DFT results

G₀W₀@PBEsol predicts that Li4Ba3Bi4 (space group Immm) (start: PBEsol) has a G0W0 quasiparticle weight at the Fermi level (PBEsol starting point) of 0.687, a band narrowing at EF from PBEsol to G0W0 of -18 % and an occupied band width W_occ (G0W0 starting from PBEsol) of 3.43 eV.
G₀W₀@PBEsol predicts that LaCu2In2 (space group C2/m) (start: PBEsol) has a G0W0 quasiparticle weight at the Fermi level (PBEsol starting point) of 0.71, a band narrowing at EF from PBEsol to G0W0 of -20 % and an occupied band width W_occ (G0W0 starting from PBEsol) of 9.03 eV.